DFT results

Compound & Space group & experiment & Functional & Result \\
\hline
L12 ZrAl3 & Pm-3m & ZrAl3 (tetragonal, I4/mmm): density = 4.1 g/cm³ & r2SCAN & mass density 4.20 g/cc; ΔE vs. competing phases 24 meV per atom; E_coh per atom 4.62 eV/atom; DOS at EF 0.42 per eV per atom \\
scandium telluride ScTe & P63/mmc & ScTe (hexagonal, P63/mmc): density = 5.65 g/cm³ (298 K) & r²SCAN+rVV10 & mass density 5.71 g/cc; ΔE vs. competing phases 16 meV per atom; E_coh per atom 4.71 eV/atom; DOS at EF 0.57 per eV per atom \\
O12S3Y2 & R-3c & O12S3Y2 (phase not stated): density = 2.606 g/cm³ & r2SCAN & mass density 2.66 g/cc; ΔE vs. competing phases -106 meV per atom; E_coh per atom 5.33 eV/atom \\
CoO4Te & P21/c & - & r2SCAN & mass density 6.24 g/cc; ΔE vs. competing phases 22 meV per atom; E_coh per atom 4.20 eV/atom \\
AsSbU & P4/nmm & density = 9.9 g/cm³ (Cu2Sb type, X-ray density, X-ray diffraction) & r²SCAN+rVV10 & mass density 9.84 g/cc; ΔE vs. competing phases 2 meV per atom; E_coh per atom 4.71 eV/atom; DOS at EF 0.31 per eV per atom \\
K4HfTe4 & P42/nmc & - & r²SCAN+rVV10 & mass density 3.80 g/cc; ΔE vs. competing phases -14 meV per atom; E_coh per atom 3.47 eV/atom \\
intermetallic FeAl & P4/mmm & FeAl (ordered bcc, Pm-3m): density = 5.37 g/cm³ & r2SCAN & mass density 5.46 g/cc; ΔE vs. competing phases 47 meV per atom; E_coh per atom 4.33 eV/atom; DOS at EF 0.50 per eV per atom \\
Sc2W3O12 & Pbcn & density = 4.49 g/cm³ & r2SCAN & mass density 4.43 g/cc; ΔE vs. competing phases -8 meV per atom; E_coh per atom 6.68 eV/atom \\
platinum telluride Pt8Te & I4/mmm & - & r2SCAN & mass density 19.49 g/cc; ΔE vs. competing phases 117 meV per atom; E_coh per atom 5.25 eV/atom; DOS at EF 0.94 per eV per atom \\
Nb6AlSb & Pm-3 & - & r2SCAN & mass density 8.16 g/cc; ΔE vs. competing phases 27 meV per atom; E_coh per atom 5.86 eV/atom; DOS at EF 1.12 per eV per atom \\
As3In5Se3 & Pmm2 & - & r²SCAN+rVV10 & mass density 5.39 g/cc; ΔE vs. competing phases 15 meV per atom; E_coh per atom 3.26 eV/atom \\
BeIn2SiN4 & I-4 & - & r2SCAN & mass density 5.87 g/cc; ΔE vs. competing phases 91 meV per atom; E_coh per atom 4.71 eV/atom \\